DFT results

Calcium at the cadmium position (Ca_Cd) in zinc-blende cadmium(II) sulfide (chemical potentials referenced to the elemental phases) was studied in r2SCAN with HSE06 band edges (remark: not checked against measurements), where its formation energy (E_F = E_g/2) equals -2.50 eV and its defect charge state q (E_F at midgap) equals 0.00 e. Within r2SCAN on r2SCAN+rVV10 geometries, a C atom (in C11H10Co2O5; bonded to O and Co, and to Hf of the surface) of the adsorbed product of the step CCTBA → CO* + C11H10Co2O5* (CCTBA dissociates at its Co-C bond) on bare (-111) surface of monoclinic HfO2 (0.76 nm⁻² coverage) (remark: the product may have lower forms) is found to have a Bader effective charge of carbon in the ground state of 0.87 e. Within DFT (r2SCAN), a Ge dangling bond (backed by three Ge) with B in place of the Ge near the interface of GeO2 on Ge(001) (0.8 Å into the Ge from interface 1) (remark: one site in one model; shallow levels aren't counted) is found to have a charge state of lowest formation energy with E_F at the germanium valence band edge of 0.00 e and an equilibrium defect charge for the Fermi level at E_C of Ge of -1 e. Within LAK on r2SCAN geometries, a Zn atom (bonded to 4 O; to 5 O without the defect; 3.37 Å from the defect) at an O vacancy (charge +2; the missing O was bonded to 2 In, 1 Ga and 1 Zn; nearest metals Ga at 1.6 Å, Zn at 2.1 Å, In at 2.6 Å, In at 2.8 Å and Zn at 3.4 Å) in amorphous In-Ga-Zn-O (In:Ga:Zn = 2:1:2) (remark: such values missed their lab check; a learned potential made the glass) is found to have a nuclear quadrupole coupling constant C_Q of ⁶⁷Zn of 29.5 MHz. Within LAK on r2SCAN geometries, a Zn atom (neighbours O at 1.90 and 1.95 Å; nearest metal Ga at 2.82 Å; 1.78 Å from the defect) at an O vacancy with one H 3.4 Å away (charge 0; as H on metal; the missing O was bonded to 1 Ga and 3 Zn; the metals nearest to the vacant site are Zn at 1.8 Å, Ga at 1.8 Å, Zn at 2.9 Å, Zn at 3.4 Å and Zn at 3.4 Å) in amorphous In-Ga-Zn oxide (In:Ga:Zn = 1:1:2) (remark: a learned potential made the glass; this form is never the stable one in HSE06) is found to have an atomic s spin population ρ_s in the PAW sphere of 0.059 electrons, an α minus β p-electron population in the atom's PAW sphere of 0.057 electrons and a d spin density integrated over the atom's PAW sphere of 0.015 electrons. Within hybrid DFT (HSE06), the silicon-vacancy pair (Si_B–V_B) in h-boron nitride (at the measured lattice, charge -1, spin 1/2, about C1 symmetry, nucleus: N with 2 B at 1.42 to 1.58 Å and 1 Si at 1.64 Å, part of the defect, 2.81 Å from the atom with the most spin) is found to have an a_iso(¹⁴N) of -0.60 MHz, an axial part b of the ¹⁴N hyperfine interaction (A∥ = a_iso + 2b) of 0.49 MHz, a C_Q(¹⁴N) of -2.48 MHz, a quadrupolar asymmetry parameter η_Q of 0.40, an integrated spin magnetization in the atom's Voronoi volume of 0.004 electrons and a net p-electron spin within the atom's projector augmented-wave sphere of 0.003 electrons. Within LAK on r2SCAN geometries, an O atom (bonded to 3 Ga; 3.82 Å from the defect) at an O vacancy holding two H (charge 0; as two H on metals; the missing O was bonded to 3 Ga; nearest metals Ga at 1.8 Å, Ga at 1.9 Å, Ga at 2.0 Å, Ga at 2.8 Å and Ga at 3.2 Å) in Ga2O3 in the amorphous state (remark: such values missed their lab check; a learned potential made the glass) is found to have an electric quadrupole coupling constant C_Q of the O-17 nucleus of 5.59 MHz. Within DFT-LDA, polar orthorhombic HfO2 (space group Pca2_1) with 12.5% of the cations replaced by Al and 6.25% by W (unstressed, one Hf26Al4W2O64 SQS, +P to −P along the lowest unconstrained path located, 32 f.u. switched) (remark: not checked against measurements; the path passes a structure below both polar states; its saddle is one of uniform reversal) is found to have a polarization switching barrier of 5.8 meV per formula unit. The band of the antisymmetric C-H stretch of CH3 bonded to three Ru (2 modes per cell) at the reacting site after the step GaMe3 → GaMe2* + Me* on clean Ru(0001) (1.0 nm² surface cell) was studied in r2SCAN+rVV10 (remark: such values missed their lab check in r2SCAN+rVV10; the product may have lower forms), where its harmonic vibrational frequency (intensity-weighted average) equals 2848 cm⁻¹, its anharmonic wavenumber estimated from a Morse potential equals 2704 cm⁻¹ and its harmonic wavenumber with deuterium substituted for hydrogen equals 2101 cm⁻¹. Within hybrid DFT (HSE06), F_i in a-Ga-Zn-O (Ga:Zn = 1:2) (site where it relaxes to a fluoride ion in the -1 charge state, d(F–Zn) = 2.06, 2.12, 2.12 Å, E_F = E_C, μ_F = ½E(F2)) (remark: a learned potential made the glass; not checked against measurements; one site in one model) is found to have a formation energy in charge state -1 of -3.68 eV. Within DFT (r2SCAN), a Ga atom (bonded to 4 O; 3.85 Å from the defect) (the lower in shift of 2 such) at an O vacancy holding two H (charge +2; as one H on metal and a hydroxyl; the missing O was bonded to 2 Ga and 1 Zn; nearest metals Zn at 1.7 Å, Ga at 1.8 Å, Ga at 3.0 Å, Ga at 3.1 Å and Ga at 3.6 Å) in amorphous gallium zinc oxide with an atomic Ga:Zn ratio of 1:1 (remark: not checked against measurements; a learned potential made the glass; includes a lasting rearrangement of the glass; without the cell's charged background, about 0.2 eV higher per unit of positive charge; with the core hole its sign may differ) is found to have an initial-state Ga 1s binding energy relative to the average for gallium in the defect-free film of -0.25 eV and an initial-state chemical shift of the Ga 1s XPS binding energy from the same atom's defect-free value of -0.02 eV. Bi on Si's site next to Se on Si's site in diamond cubic Si in Fd-3m (net spin 0 μB at charge +1 and 1 μB at charge 0) was studied in DFT (r2SCAN) (remark: it has rearranged away from the named sites; such energies were too low in their lab check), where its vertical optical emission energy, conduction band to defect, charge +1 before capture equals 0.08 eV, its E_abs for electron photoemission to the conduction band from q = 0 (vertical) equals 0.16 eV, its vertical PL energy, valence band hole captured by the defect at q = 0 equals 0.62 eV and its vertical absorption energy for exciting a valence band electron to the defect at charge +1 equals 0.70 eV. Within optB88-vdW//rev-vdW-DF2, loss of an H atom from surface-bound Mo((CH3)3CN)2(N(CH3)2)2, leaving Mo((CH3)3CN)2(CH3NCH2)(N(CH3)2)* and H* on Mo(321) with a 16.2 B/nm² precoverage (supercell area of 1.67 nm²) (remark: the same calculation in rev-vdW-DF2 missed its lab check on clean surfaces' barriers; the barrier may be far too high, as the path may not begin at the reactant's lowest pose; only an estimate, as no saddle converged) is found to have a TS energy vs. gas-phase reactant of -2.65 eV. Within RPBE at r2SCAN's lattice, C on P's site next to C on P's site in zinc-blende InP in F-43m (charge +2, Cs symmetry) is found to have a C-C bond distance at the defect in a 64-site cell with one k-point of 1.269 Å. Within harmonic transition-state theory on r2SCAN+rVV10//rev-vdW-DF2, the elementary step W(CH3)6* → W(CH3)5* + CH3* on the Si-terminated tetragonal WSi2(112) slab bearing 6.4 Cl per nm² (supercell area of 1.24 nm²) (remark: the same calculation in rev-vdW-DF2 missed its lab check on clean surfaces' barriers; the layer has a lower arrangement that the search missed; the surface itself rearranges; the layer rearranges into a higher form than its reference, and a lower one may exist; may include a further rebuilding of the surface; any barrier to entering the layer is left out; no saddle, as the path falls straight to the products; may be too fast, as any rise to the separated fragments isn't counted; further bonds break past the saddle) is found to have a log10 of the unblocked reaction probability per gas-surface encounter at 300 °C (no blocking by the layer) of -1.1. Ir on Mg's site in MgZnSe2 in P-4m2 (an ordered alloy) was studied in hybrid DFT (HSE06), where its emission FWHM at 300 K for electron capture in charge state +1 equals 0.36 eV. the reactant complex of the gas-phase protolysis Ti(CH3O)3F + CH3OH → Ti(CH3O)4 + HF (singlet) was studied in PBE0-D3(BJ)//ωB97X-D3(BJ) (remark: not checked against measurements), where its relative enthalpy at 298 K (vs. separated reactants) equals -34.2 kJ/mol. Lead at the gallium position (Pb_Ga) in alpha-gallium(III) nitride (in the q = -1 charge state) was studied in DFT (r2SCAN), where its lead–nitrogen distance for the 3 closest nitrogen neighbors equals 2.30 Å, its stretching force constant between lead and each of its 3 nearest nitrogen atoms equals 7.1 eV/Å², its 4th shortest Pb–N interatomic distance equals 2.54 Å and its spring constant along the line from lead to the 4th closest nitrogen atom equals 2.8 eV/Å². Within DFT (r2SCAN), the carbon-hydrogen pair (C_O–H_i) in ordered Hf0.5Zr0.5O2 in Pc (O site, 2 Hf + 1 Zr neighbours at a mean 2.11 Å, net moment 1 μB at charge 0 and 0 μB at charge -1, metastable form at charge -1) (remark: one charge is never the lowest (negative U); the host also self-traps holes; such barriers missed their lab check, and real ones can be far lower) is found to have a Marcus barrier for valence-band hole capture by the -1 charge state of 0.26 eV. Within HSE06 on r2SCAN+rVV10 geometries, wurtzite ZnO alloyed with Li and B at 8.33% and 8.33% of the cation sites, respectively (unstressed, one Zn40Li4B4O48 SQS, uniform polarity inversion across the flat-layer hexagonal state) is found to have a calculated band gap (at the transition state) of 2.5 eV. An F atom (bonded to B, and to Zr of the surface; one of 2 alike) of intact adsorbed BF3 on bare (-111) surface of monoclinic ZrO2 (0.75 nm⁻² coverage) was studied in PBEsol ΔSCF on r2SCAN+rVV10 geometries (remark: its lab check passed, but had no case like this), where its F 1s BE (vs. E_vac of the adsorbate-free surface, one-point calibration to experiment) equals 691.14 eV. Within r2SCAN+rVV10, Y_Hf at the 180° domain wall on (010) in polar orthorhombic HfO2 (space group Pca2_1) (with the tetragonal pattern reversed and the polar layers in register, which is locally Pbca, at -2% biaxial strain across the polar axis, charge -1, defect at (0, 0, 0) of the non-polar parent's cell, one defect per 52 Å² of wall) (remark: not checked against measurements; uncorrected for its images' field, which can attract the wall) is found to have a defect binding energy at the domain wall, where positive values favor binding of 0.034 eV and an absolute value of the defect energy difference between the two domains of 0.000 eV. Within LAK on r2SCAN geometries, an O atom (bonded to 1 In and 3 Zn at 1.85 to 2.18 Å) in amorphous In-Ga-Zn oxide (In:Ga:Zn = 1:3:6) (defect-free, quenched sample 8) (remark: such values missed their lab check; a learned potential made the glass) is found to have an electric quadrupole coupling constant C_Q of the O-17 nucleus of -1.52 MHz. Within ωB97M-V/SMD//B3LYP-D4, the aqueous oxidation of the Si-Sb bond of Si(OH)3-SbH2 (a cluster model of antimony-doped silicon) by HO2⁻ (3 extra explicit H2O, [etchant] = 1 M, multistep oxidation pathway) (remark: this method missed its lab check) is found to have an E_el(reactant complex) − E_el(separated reactants) of -80.1 kJ/mol, an E_el(TS1, Si-O formation) − E_el(separated reactants) of -51.8 kJ/mol, a relative electronic energy of the adduct intermediate (separated reactants set to zero) of -75.4 kJ/mol, an electronic energy of transition state 2 with respect to the isolated reactants, Sb-O formation, Si-Sb cleavage, O-O cleavage and H transfer of -65.0 kJ/mol and an electronic energy of the product complex relative to the isolated reactants of -500.1 kJ/mol. an N vacancy near the interface of SiO2 deposited on the polar faces of Al0.25Ga0.75N (5.9-Å depth in Al0.25Ga0.75N relative to interface 2, (000-1) (N-polar) Al0.25Ga0.75N face adjoining SiO2, bonded to 2 Al plus 2 Ga atoms) was studied in hybrid DFT (HSE06) (remark: one site in one model; this method missed its lab check), where its trap energy E_T − E_v in Al0.25Ga0.75N band-edge reference, vertical transition +1 → 0 equals 4.05 eV, its energy gained by relaxing the defect in charge state 0 from the geometry of charge state +1 equals 0.78 eV, its trap energy E_T − E_v in Al0.25Ga0.75N band-edge reference, vertical transition 0 → +1 equals 2.42 eV, its energy gained by relaxing the defect in charge state +1 from the geometry of charge state 0 equals 0.86 eV and its configuration-coordinate difference ΔQ between the +1 and 0 charge states equals 3.2 amu^½ Å. Within rev-vdW-DF2, SiH2I/CoSi(100) (Co/Si termination, acac precoverage 2.6 × 10¹⁴ cm⁻²) (1.56 nm² cell, acac: acetylacetonate) is found to have a net adsorbate charge (Bader partitioning of the electron density) of 0.03 e, a work function change upon adsorption, ΔΦ of -0.18 eV and a highest-frequency harmonic mode of the adsorbate of 2176 cm⁻¹. Within harmonic transition-state theory on r2SCAN+rVV10//rev-vdW-DF2, the reaction Zn(iPr-amd)(C2H5)* → Zn(iPr-amd)* + C2H5* on Cu(111) (iPr-amd: N,N'-diisopropylacetamidinate) (remark: the same calculation in rev-vdW-DF2 missed its lab check on barriers) is found to have a log10 of the rate constant of the forward reaction in s⁻¹ at 200 °C of 5.2, a log10 of the rate constant of the forward reaction in s⁻¹ at 300 °C of 6.5, a log10 of the rate constant of the forward reaction in s⁻¹ at 400 °C of 7.4, a log₁₀(k_−1/s⁻¹), reverse step, per site with θ = 1 for each reacting adsorbate, T = 300 °C of 4.1 and a log10 of the reactive sticking coefficient at 300 °C of 0.0. Iridium at the tin position (Ir_Sn) in rutile stannic oxide (charge +2, spin 1/2, about D2h symmetry) was studied in r2SCAN on HSE06 geometries, where its total spin population on the Ir atoms equals 0.52 electrons, its total spin population on the O atoms equals 0.47 electrons and its total spin population on the Sn atoms equals 0.00 electrons. Within HSE06 on r2SCAN geometries, an In atom (bonded to 6 O; 3.59 Å from the defect) at an O vacancy (charge +2; the missing O was bonded to 4 Zn; nearest metals Zn at 2.2 Å, Zn at 2.2 Å, Zn at 2.3 Å, Zn at 2.6 Å and In at 2.9 Å) in amorphous indium zinc oxide with an atomic In:Zn ratio of 1:5 (remark: such values missed their lab check, which had only other elements; a learned potential made the glass) is found to have a C_Q(¹¹⁵In) of -119 MHz. Within DFT (r2SCAN), F substituting for N near the interface of Al2O3 on GaN(0001) (4.7 Å deep in GaN, interface 1, Ga-face (0001) GaN/Al2O3) (remark: one site in one model; the same calculation in HSE06 missed its lab check) is found to have a +2/0 trap level above the GaN valence band edge of 2.00 eV. Within harmonic transition-state theory on optB88-vdW//rev-vdW-DF2, CH3CH2OH* decomposition to CH3CH2O* + H* over Rh(111) in the presence of coadsorbed ethylcyclopentadienyl (EtCp) at 1.9 nm⁻² (supercell area of 1.57 nm²) (remark: the same calculation in rev-vdW-DF2 missed its lab check on clean surfaces' barriers; any barrier to entering the layer is left out) is found to have a log10 of the unblocked reaction probability per gas-surface encounter at 300 °C (no blocking by the layer) of -2.2. Nb-site Co impurity at the screw dislocation (b = 1/2⟨111⟩) in Nb (niobium metal) in Im-3m (1/2⟨111⟩ dislocation, line along ⟨111⟩, one defect every 8.5 Å along the dislocation) was studied in r2SCAN on PBEsol geometries (remark: this method missed its lab check in other metals; only the best place tried, as it's hardly bound or is repelled), where its defect–dislocation binding energy, positive for attraction equals 0.00 eV.